oxygen vacancy in TiN(001)/m-HfO2(010)/TiN(001) stack (+7.5 O/nm²), 2.1 Å from the electrode's outer plane at interface 2, at a site bonded to 2 Hf + 1 Ti, 9.4×10¹³ per cm² by LAK (remark: one site in one model; includes a wider rearrangement of the stack; not checked against measurements) => formation energy with the electron reservoir at the electrode Fermi level and O2 molecules as the atomic reservoir 2.87 eV, energy change for transferring the O from this site into the electrode in place of an inner N, which shifts towards or into the interface (negative when favourable) 2.30 eV, oxygen scavenging energy of this site, with the O filling an existing N vacancy of the electrode (negative = favorable) -2.31 eV, O transfer energy from this site to the nearer interface (negative = favourable) 0.62 eV